First-principles data

DFT (PBE) gives the (001) facet of BaSi in Cmcm (film thickness 4.1 Å) (remark: doubtful: it includes the strain energy of another functional's geometry) a surface formation energy of 0.51 J/m². MACE-MPA-0 (machine-learned potential) predicts that the (0001) facet of corundum-type In$_2$O$_3$ in R-3c (film thickness 12.1 Å) has a surface formation energy of 1.15 J/m². PET-OMat-S (machine-learned potential) predicts that Zr$_2$PtNi in Amm2 has a ΔH$_f$ of -0.78 eV atom⁻¹. Measurements on ZnTe (F-43m) find a band gap of 2.25 eV (cubic, 300 K). DFT-LDA predicts that cubic ZnTe has a computed energy band gap of 1.34 eV. PET-OMat-S+D3(BJ) (machine-learned potential) predicts that the (11-20) facet of ZnGeN$_2$ in R3m (film thickness 8.1 Å) has a surface formation energy of 1.53 J/m². hybrid DFT (HSE06) gives the (11-20) surface of GaAlAsSb in P3m1 (6.3 Å film) an electron affinity (EA) of 4.36 eV. DFT (r2SCAN) gives iridium substituting for iron (IrFe) in marcasite-type FeSe$_2$ (1 out of 8) (remark: doubtful: the moment doesn't fit the electron count, so bands are partly filled on this k-mesh) a total spin magnetic moment of the cell of 0.864 μ_B and a maximum local spin moment of 0.225 μ_B. DFT (PBEsol) gives InGa2AlO6 in Cm a conduction-band effective mass of 0.26 m_0. EAM (force field) gives TiCoCuAl in Pmm2 (remark: doubtful: it relaxed to a cell whose proportions differ from the given one's by over 8%; without LO-TO splitting) a maximum zone-center phonon frequency (no LO-TO splitting) of 305 1/cm. optB88-vdW gives the (110) facet of 3C-SiC in F-43m (film thickness: 12.3 Å, termination: H) an electron affinity (EA) of 3.33 eV. DFT-LDA gives a film with its surfaces parallel to the (110) planes of VCoSi (thickness: approx. 12 Å, indexing: ordered cell, substitution: Ti for outermost Si) an average DOS within approximately ±0.2 eV of the Fermi level of 0.547 states/eV per atom and a maximum local spin moment of 0.000 μ_B. MACE-MPA-0 (machine-learned potential) predicts that rhenium substituting for tungsten (ReW) in tetragonal WSi$_2$ in I4/mmm (1 out of 9) has a substitution energy E$_{sub}$ of 0.15 eV.